Relaxed structures from a DFT study of Ge on Al's site at the threading edge (a-type) dislocation in AlN (P63mc)

They can include metastable forms and reference structures, such as a clean host or a free molecule. Learned potentials proposed many of the starting structures, and made any amorphous part.

The defect in the dipole's cell (Al339GeN340, charge -1), relaxed in r2SCAN:
680
Lattice="26.4386 0 -0.0002 1.6211 26.9622 -0.0001 0 0 9.9566" pbc="T T T"
Al 1.537 16.666 0.002
Al 26.317 19.315 0.011
Al 2.865 19.503 0.004
Al 19.928 22.041 0.044
N 8.985 9.061 1.823
N 20.832 18.991 1.751
N 18.004 19.371 1.849
N 19.907 22.023 1.81
N 22.18 0.149 1.899
N 18.908 0.195 1.897
N 25.487 0.26 1.899
N 2.375 0.435 1.898
N 15.577 0.388 1.894
N 5.692 0.605 1.899
N 12.265 0.573 1.896
N 8.978 0.673 1.899
N 20.565 2.822 1.894
N 23.798 2.831 1.897
N 0.634 2.938 1.898
N 17.318 2.905 1.896
N 3.951 3.11 1.899
N 14.012 3.086 1.897
N 7.311 3.313 1.902
N 10.66 3.302 1.901
N 19.006 5.52 1.893
N 22.184 5.482 1.892
N 25.37 5.524 1.895
N 2.158 5.65 1.901
N 15.8 5.639 1.898
N 5.455 5.867 1.908
N 12.515 5.859 1.906
N 8.978 6.252 1.934
N 20.66 8.191 1.883
N 23.722 8.187 1.886
N 17.617 8.286 1.883
N 26.775 8.278 1.888
N 3.336 8.465 1.884
N 14.628 8.466 1.88
N 11.756 8.748 1.858
N 6.211 8.752 1.859
N 22.195 10.887 1.875
N 25.179 10.942 1.88
N 19.214 10.958 1.873
N 1.687 11.123 1.883
N 16.273 11.139 1.875
N 4.591 11.371 1.877
N 13.373 11.376 1.871
N 7.487 11.619 1.861
N 10.48 11.619 1.859
N 20.722 13.615 1.861
N 23.676 13.599 1.87
N 17.802 13.809 1.866
N 26.593 13.784 1.881
N 3.062 14.023 1.884
N 14.897 14.039 1.871
N 5.989 14.234 1.876
N 11.973 14.239 1.87
N 8.982 14.307 1.871
N 22.207 16.237 1.85
N 19.301 16.45 1.852
N 25.081 16.426 1.871
N 1.536 16.683 1.89
N 16.413 16.71 1.863
N 4.478 16.877 1.885
N 13.476 16.892 1.87
N 7.472 16.98 1.88
N 10.486 16.985 1.875
N 23.532 19.079 1.904
N 26.363 19.328 1.894
N 2.886 19.514 1.89
N 15.05 19.543 1.866
N 5.915 19.632 1.886
N 12.032 19.648 1.876
N 8.976 19.678 1.882
N 24.157 21.829 1.947
N 16.853 22.124 1.87
N 27.45 22.067 1.89
N 4.211 22.223 1.894
N 7.387 22.317 1.891
N 10.549 22.334 1.886
N 13.703 22.27 1.88
N 22.157 24.407 1.903
N 25.534 24.532 1.902
N 2.436 24.734 1.9
N 18.738 24.678 1.889
N 15.448 24.833 1.887
N 5.721 24.892 1.897
N 8.967 24.977 1.894
N 12.198 24.957 1.891
Al 22.134 17.997 2.438
Al 19.373 18.265 2.444
Al 18.423 21.14 2.446
Al 18.929 2 2.473
Al 22.177 1.958 2.474
Al 25.453 2.057 2.477
Al 2.325 2.224 2.478
Al 15.63 2.175 2.475
Al 5.662 2.405 2.478
Al 12.307 2.374 2.475
Al 8.985 2.484 2.476
Al 20.585 4.619 2.477
Al 23.782 4.629 2.478
Al 0.569 4.73 2.481
Al 17.38 4.701 2.477
Al 3.845 4.895 2.483
Al 14.12 4.873 2.481
Al 7.211 5.103 2.501
Al 10.772 5.09 2.503
Al 19.106 7.317 2.48
Al 22.188 7.278 2.48
Al 25.276 7.319 2.483
Al 1.906 7.44 2.487
Al 16.054 7.433 2.482
Al 4.905 7.63 2.488
Al 13.064 7.624 2.485
Al 7.729 7.934 2.494
Al 10.239 7.93 2.493
Al 20.683 9.983 2.478
Al 23.701 9.979 2.481
Al 17.69 10.084 2.477
Al 26.704 10.072 2.485
Al 3.221 10.261 2.484
Al 14.745 10.268 2.477
Al 6.122 10.525 2.479
Al 11.847 10.524 2.475
Al 8.985 10.759 2.475
Al 19.213 12.748 2.47
Al 22.191 12.67 2.474
Al 25.178 12.726 2.483
Al 1.676 12.918 2.484
Al 16.286 12.939 2.471
Al 4.588 13.158 2.483
Al 13.379 13.167 2.473
Al 7.503 13.369 2.482
Al 10.465 13.37 2.479
Al 20.698 15.392 2.458
Al 23.681 15.367 2.478
Al 17.797 15.606 2.465
Al 26.596 15.57 2.484
Al 3.063 15.816 2.487
Al 14.898 15.838 2.468
Al 6.001 16.008 2.484
Al 11.963 16.015 2.476
Al 8.983 16.077 2.48
Al 25.032 18.189 2.492
Al 1.465 18.476 2.491
Al 16.489 18.514 2.458
Al 4.434 18.662 2.485
Al 13.522 18.68 2.47
Al 7.459 18.761 2.48
Al 10.501 18.767 2.476
Al 25.953 21.079 2.483
Al 2.665 21.291 2.477
Al 15.251 21.326 2.459
Al 5.827 21.415 2.477
Al 12.114 21.434 2.468
Al 8.975 21.463 2.474
Al 23.886 23.634 2.477
Al 20.355 23.661 2.456
Al 27.264 23.841 2.476
Al 17.059 23.903 2.452
Al 4.117 24.006 2.476
Al 7.363 24.105 2.475
Al 10.58 24.124 2.471
Al 13.799 24.056 2.465
Al 22.151 26.241 2.468
Al 25.476 26.338 2.47
Al 18.819 26.44 2.474
Al 2.371 26.52 2.476
Al 15.509 26.623 2.468
Al 5.687 26.684 2.475
Al 8.969 26.774 2.474
Al 12.227 26.754 2.471
Ge 23.048 20.608 3.082
N 7.697 7.844 4.346
N 10.27 7.839 4.346
N 8.985 10.728 4.332
N 20.704 15.368 4.336
N 22.232 17.963 4.309
N 19.403 18.243 4.34
N 16.495 18.491 4.35
N 21.556 20.804 4.317
N 18.928 2.021 4.385
N 22.182 1.98 4.386
N 25.457 2.083 4.386
N 15.629 2.2 4.386
N 2.328 2.255 4.388
N 5.665 2.434 4.392
N 12.3 2.402 4.39
N 8.984 2.508 4.392
N 20.588 4.631 4.381
N 23.783 4.643 4.382
N 0.567 4.748 4.385
N 17.383 4.715 4.383
N 3.841 4.918 4.389
N 14.123 4.893 4.388
N 7.223 5.135 4.396
N 10.751 5.125 4.396
N 19.112 7.313 4.372
N 22.189 7.277 4.374
N 25.273 7.318 4.375
N 1.893 7.432 4.374
N 16.068 7.423 4.37
N 4.874 7.605 4.367
N 13.095 7.598 4.365
N 20.682 9.972 4.366
N 23.704 9.967 4.369
N 17.686 10.067 4.365
N 26.711 10.057 4.372
N 3.229 10.239 4.372
N 14.74 10.246 4.366
N 6.126 10.496 4.359
N 11.842 10.494 4.356
N 19.205 12.727 4.356
N 22.194 12.652 4.359
N 25.193 12.704 4.367
N 1.698 12.889 4.372
N 16.275 12.918 4.362
N 4.605 13.134 4.37
N 13.365 13.142 4.361
N 7.512 13.347 4.357
N 10.457 13.349 4.354
N 23.705 15.339 4.354
N 26.632 15.53 4.371
N 17.798 15.59 4.354
N 3.084 15.792 4.376
N 14.89 15.814 4.359
N 6.013 15.991 4.369
N 11.955 15.998 4.361
N 8.984 16.064 4.364
N 25.117 18.124 4.36
N 1.495 18.455 4.38
N 4.447 18.651 4.378
N 13.521 18.668 4.364
N 7.463 18.756 4.374
N 10.501 18.761 4.369
N 18.402 21.142 4.359
N 26.026 21.089 4.406
N 2.685 21.298 4.392
N 15.253 21.329 4.37
N 5.831 21.422 4.384
N 12.114 21.438 4.374
N 8.975 21.47 4.379
N 23.915 23.604 4.399
N 20.392 23.739 4.368
N 17.054 23.934 4.372
N 27.274 23.869 4.395
N 4.121 24.03 4.39
N 7.364 24.124 4.385
N 10.578 24.14 4.381
N 13.795 24.076 4.377
N 22.166 26.265 4.389
N 25.482 26.364 4.388
N 18.823 26.464 4.388
N 2.376 26.555 4.388
N 5.691 26.713 4.389
N 15.503 26.653 4.383
N 8.969 26.798 4.387
N 12.222 26.778 4.385
Al 5.442 5.875 4.943
Al 12.532 5.864 4.941
Al 8.983 6.306 4.863
Al 8.985 9.002 4.945
Al 22.206 16.241 4.941
Al 19.329 16.474 4.945
Al 20.935 19.137 4.935
Al 18.061 19.365 4.934
Al 20.155 21.904 4.916
Al 16.908 22.129 4.95
Al 18.904 0.204 4.957
Al 22.177 0.168 4.961
Al 25.488 0.288 4.965
Al 15.584 0.395 4.96
Al 2.377 0.465 4.966
Al 5.696 0.628 4.964
Al 12.269 0.59 4.959
Al 8.982 0.689 4.961
Al 20.563 2.834 4.962
Al 23.797 2.85 4.963
Al 17.318 2.919 4.96
Al 0.633 2.963 4.964
Al 3.951 3.136 4.962
Al 14.017 3.103 4.959
Al 7.313 3.338 4.955
Al 10.663 3.325 4.954
Al 19.01 5.527 4.961
Al 22.183 5.49 4.963
Al 25.365 5.535 4.964
Al 15.812 5.646 4.957
Al 2.147 5.661 4.96
Al 20.659 8.189 4.965
Al 23.72 8.186 4.968
Al 17.621 8.28 4.964
Al 26.771 8.273 4.97
Al 3.33 8.449 4.97
Al 14.637 8.452 4.965
Al 6.216 8.717 4.96
Al 11.754 8.712 4.958
Al 22.192 10.881 4.967
Al 25.184 10.931 4.972
Al 19.209 10.952 4.964
Al 1.698 11.102 4.973
Al 16.268 11.127 4.963
Al 4.604 11.348 4.969
Al 13.364 11.355 4.963
Al 7.5 11.59 4.965
Al 10.471 11.591 4.963
Al 20.716 13.614 4.959
Al 23.679 13.587 4.97
Al 17.799 13.806 4.958
Al 26.612 13.754 4.975
Al 3.08 14 4.973
Al 14.889 14.023 4.96
Al 6.005 14.214 4.971
Al 11.965 14.221 4.964
Al 8.986 14.292 4.966
Al 25.109 16.373 4.985
Al 1.552 16.659 4.977
Al 16.423 16.7 4.953
Al 4.491 16.861 4.976
Al 13.48 16.879 4.962
Al 7.48 16.97 4.971
Al 10.49 16.975 4.967
Al 23.614 18.933 4.982
Al 26.388 19.302 4.993
Al 2.896 19.505 4.984
Al 15.081 19.534 4.957
Al 5.922 19.629 4.976
Al 12.046 19.644 4.965
Al 8.983 19.677 4.97
Al 24.331 21.816 4.991
Al 27.491 22.086 4.997
Al 4.221 22.237 4.977
Al 7.393 22.327 4.97
Al 10.559 22.341 4.965
Al 13.724 22.274 4.959
Al 22.135 24.415 4.953
Al 18.77 24.643 4.954
Al 25.542 24.564 4.969
Al 2.44 24.766 4.971
Al 15.463 24.843 4.955
Al 5.724 24.915 4.969
Al 8.973 24.993 4.965
Al 12.205 24.969 4.96
N 11.757 8.748 6.836
N 6.212 8.752 6.838
N 8.985 9.061 6.801
N 13.374 11.377 6.849
N 7.487 11.619 6.84
N 10.481 11.619 6.838
N 20.724 13.617 6.838
N 23.678 13.594 6.846
N 17.814 13.827 6.847
N 14.901 14.043 6.849
N 11.976 14.24 6.848
N 8.983 14.307 6.85
N 22.211 16.219 6.801
N 19.345 16.496 6.828
N 16.428 16.719 6.841
N 13.484 16.893 6.849
N 23.567 19.026 6.804
N 20.976 19.169 6.836
N 18.047 19.38 6.814
N 15.072 19.543 6.845
N 20.095 21.941 6.8
N 22.181 0.148 6.877
N 18.911 0.191 6.874
N 25.484 0.256 6.878
N 2.374 0.433 6.878
N 15.581 0.379 6.873
N 5.692 0.604 6.878
N 12.266 0.571 6.874
N 8.979 0.672 6.877
N 20.565 2.821 6.873
N 23.798 2.83 6.875
N 0.633 2.937 6.877
N 17.319 2.903 6.874
N 3.951 3.109 6.878
N 14.014 3.083 6.876
N 7.312 3.313 6.88
N 10.661 3.302 6.879
N 19.006 5.52 6.871
N 22.183 5.481 6.871
N 25.37 5.523 6.874
N 2.157 5.649 6.879
N 15.801 5.639 6.876
N 5.455 5.867 6.886
N 12.516 5.858 6.885
N 8.978 6.252 6.912
N 20.659 8.191 6.862
N 23.722 8.187 6.864
N 17.617 8.287 6.861
N 26.775 8.277 6.866
N 3.336 8.464 6.863
N 14.63 8.468 6.859
N 22.195 10.887 6.853
N 25.18 10.941 6.858
N 19.215 10.961 6.851
N 1.688 11.122 6.862
N 16.277 11.145 6.854
N 4.591 11.371 6.856
N 26.596 13.781 6.862
N 3.063 14.023 6.862
N 5.99 14.234 6.855
N 25.087 16.42 6.865
N 1.538 16.683 6.867
N 4.479 16.878 6.863
N 7.474 16.98 6.859
N 10.49 16.985 6.854
N 26.367 19.326 6.877
N 2.887 19.513 6.871
N 5.916 19.632 6.866
N 12.041 19.648 6.855
N 8.979 19.678 6.861
N 24.103 21.787 6.854
N 16.892 22.126 6.852
N 27.426 22.055 6.898
N 4.204 22.22 6.878
N 7.387 22.316 6.871
N 10.552 22.333 6.866
N 13.715 22.268 6.86
N 22.16 24.408 6.875
N 25.528 24.523 6.884
N 18.755 24.646 6.865
N 2.433 24.73 6.879
N 15.454 24.829 6.866
N 5.72 24.891 6.876
N 8.968 24.976 6.873
N 12.2 24.955 6.87
Al 18.928 1.997 7.45
Al 19.215 12.75 7.448
Al 16.294 12.95 7.449
Al 20.708 15.39 7.439
Al 17.824 15.635 7.437
Al 14.911 15.842 7.446
Al 22.202 17.942 7.413
Al 19.442 18.321 7.396
Al 16.524 18.522 7.433
Al 13.536 18.682 7.446
Al 22.53 20.543 7.376
Al 18.486 21.153 7.366
Al 15.274 21.327 7.431
Al 12.121 21.433 7.446
Al 20.381 23.642 7.401
Al 23.865 23.59 7.436
Al 17.065 23.903 7.43
Al 10.581 24.123 7.45
Al 13.802 24.055 7.443
Al 22.154 26.238 7.443
Al 18.827 26.424 7.44
Al 15.511 26.62 7.445
Al 12.227 26.753 7.449
Al 22.177 1.957 7.452
Al 25.452 2.054 7.455
Al 2.324 2.223 7.457
Al 15.633 2.169 7.452
Al 5.661 2.405 7.456
Al 12.308 2.372 7.453
Al 8.986 2.483 7.455
Al 20.585 4.618 7.455
Al 23.782 4.628 7.457
Al 0.569 4.729 7.459
Al 17.379 4.7 7.455
Al 3.845 4.895 7.462
Al 14.121 4.871 7.459
Al 7.21 5.103 7.479
Al 10.773 5.089 7.481
Al 19.106 7.317 7.458
Al 22.188 7.277 7.459
Al 25.276 7.319 7.462
Al 1.906 7.439 7.465
Al 16.054 7.434 7.46
Al 4.905 7.63 7.467
Al 13.065 7.625 7.463
Al 7.729 7.934 7.472
Al 10.239 7.93 7.472
Al 20.683 9.984 7.456
Al 23.701 9.978 7.459
Al 17.691 10.085 7.455
Al 26.705 10.071 7.463
Al 3.222 10.261 7.463
Al 14.747 10.271 7.454
Al 6.122 10.525 7.457
Al 11.848 10.525 7.453
Al 8.985 10.759 7.454
Al 22.192 12.668 7.452
Al 25.179 12.723 7.461
Al 1.678 12.917 7.464
Al 4.588 13.158 7.461
Al 13.383 13.169 7.451
Al 7.504 13.369 7.46
Al 10.467 13.371 7.457
Al 23.684 15.357 7.456
Al 26.601 15.568 7.469
Al 3.064 15.816 7.464
Al 6.002 16.008 7.463
Al 11.969 16.017 7.454
Al 8.986 16.078 7.459
Al 25.03 18.198 7.48
Al 1.463 18.477 7.473
Al 4.433 18.662 7.465
Al 7.461 18.762 7.459
Al 10.506 18.767 7.454
Al 25.863 21.065 7.468
Al 2.649 21.286 7.465
Al 5.823 21.414 7.458
Al 8.976 21.463 7.453
Al 27.254 23.836 7.46
Al 4.114 24.004 7.457
Al 7.363 24.105 7.454
Al 25.47 26.33 7.453
Al 2.368 26.517 7.456
Al 5.686 26.682 7.455
Al 8.969 26.774 7.452
N 16.067 7.423 9.348
N 4.873 7.606 9.345
N 13.094 7.598 9.343
N 7.697 7.844 9.324
N 10.269 7.839 9.324
N 20.682 9.97 9.344
N 23.704 9.967 9.347
N 17.684 10.065 9.343
N 14.74 10.246 9.343
N 6.125 10.497 9.337
N 11.842 10.494 9.334
N 8.984 10.729 9.311
N 22.193 12.648 9.337
N 19.2 12.722 9.334
N 25.193 12.704 9.346
N 16.274 12.919 9.338
N 4.601 13.137 9.348
N 13.364 13.143 9.339
N 7.51 13.348 9.335
N 10.456 13.349 9.332
N 23.695 15.329 9.332
N 20.693 15.352 9.319
N 17.796 15.592 9.324
N 14.889 15.815 9.336
N 6.007 15.993 9.348
N 11.954 15.999 9.339
N 8.981 16.065 9.342
N 22.215 17.889 9.27
N 19.38 18.241 9.267
N 16.499 18.495 9.327
N 13.521 18.668 9.34
N 10.498 18.761 9.347
N 22.638 20.638 9.296
N 18.428 21.129 9.301
N 15.26 21.327 9.342
N 20.392 23.729 9.332
N 18.927 2.025 9.363
N 22.181 1.981 9.364
N 25.456 2.081 9.365
N 15.628 2.202 9.363
N 2.326 2.252 9.366
N 5.664 2.432 9.37
N 12.3 2.402 9.368
N 8.983 2.508 9.37
N 20.587 4.632 9.359
N 23.783 4.643 9.361
N 0.567 4.748 9.363
N 17.382 4.717 9.36
N 3.84 4.917 9.367
N 14.123 4.893 9.365
N 7.223 5.135 9.374
N 10.751 5.125 9.374
N 19.111 7.313 9.35
N 22.189 7.277 9.352
N 25.273 7.318 9.353
N 1.893 7.432 9.352
N 26.711 10.057 9.35
N 3.226 10.242 9.35
N 1.691 12.899 9.352
N 26.606 15.555 9.353
N 3.071 15.798 9.355
N 25 18.19 9.36
N 1.446 18.464 9.364
N 4.426 18.654 9.358
N 7.456 18.756 9.352
N 25.843 21.09 9.393
N 2.636 21.294 9.373
N 5.816 21.421 9.363
N 12.115 21.438 9.351
N 8.971 21.47 9.357
N 23.87 23.623 9.375
N 17.058 23.93 9.353
N 27.251 23.864 9.373
N 4.112 24.026 9.368
N 7.361 24.123 9.363
N 10.577 24.139 9.359
N 13.796 24.074 9.355
N 22.155 26.273 9.367
N 25.475 26.359 9.368
N 2.371 26.548 9.367
N 18.823 26.471 9.356
N 5.688 26.71 9.367
N 15.504 26.652 9.361
N 8.969 26.797 9.365
N 12.222 26.777 9.363
Al 8.983 6.306 9.841
Al 18.901 0.213 9.936
Al 22.175 0.169 9.938
Al 25.483 0.283 9.941
Al 15.582 0.401 9.938
Al 2.374 0.461 9.944
Al 5.694 0.626 9.942
Al 12.268 0.59 9.937
Al 8.982 0.688 9.939
Al 20.562 2.836 9.94
Al 23.797 2.849 9.941
Al 17.317 2.922 9.938
Al 0.632 2.961 9.942
Al 3.95 3.135 9.94
Al 14.016 3.104 9.937
Al 7.313 3.337 9.933
Al 10.662 3.325 9.932
Al 19.01 5.527 9.939
Al 22.183 5.49 9.942
Al 25.365 5.535 9.942
Al 15.811 5.647 9.935
Al 2.147 5.661 9.938
Al 5.441 5.875 9.921
Al 12.531 5.864 9.919
Al 20.659 8.188 9.944
Al 23.72 8.185 9.946
Al 17.62 8.28 9.943
Al 26.771 8.273 9.948
Al 3.329 8.451 9.948
Al 14.637 8.452 9.943
Al 6.215 8.717 9.938
Al 11.754 8.712 9.936
Al 8.985 9.002 9.923
Al 19.207 10.948 9.942
Al 22.192 10.879 9.946
Al 16.267 11.127 9.94
Al 4.603 11.35 9.948
Al 13.364 11.355 9.941
Al 7.499 11.591 9.944
Al 10.471 11.591 9.941
Al 20.711 13.602 9.94
Al 17.797 13.806 9.933
Al 14.888 14.023 9.938
Al 6.003 14.215 9.949
Al 11.964 14.221 9.942
Al 8.984 14.293 9.945
Al 22.196 16.208 9.947
Al 25.07 16.412 9.95
Al 19.322 16.467 9.926
Al 16.421 16.7 9.93
Al 13.478 16.879 9.939
Al 7.476 16.971 9.95
Al 10.488 16.975 9.945
Al 20.92 18.984 9.944
Al 18.064 19.352 9.927
Al 15.08 19.532 9.935
Al 12.044 19.643 9.942
Al 8.979 19.676 9.948
Al 24.017 21.797 9.944
Al 16.896 22.126 9.931
Al 27.401 22.071 9.945
Al 7.386 22.325 9.947
Al 10.557 22.34 9.942
Al 13.724 22.273 9.936
Al 22.136 24.432 9.934
Al 25.515 24.547 9.94
Al 18.753 24.674 9.942
Al 2.426 24.756 9.948
Al 15.46 24.844 9.936
Al 5.719 24.911 9.946
Al 8.971 24.991 9.943
Al 12.205 24.968 9.939
Al 25.184 10.931 9.95
Al 1.695 11.108 9.95
Al 23.678 13.582 9.95
Al 26.602 13.769 9.952
Al 3.076 14.004 9.952
Al 4.483 16.862 9.955
Al 23.458 19.05 9.95
Al 5.909 19.628 9.954
Al 4.195 22.232 9.951
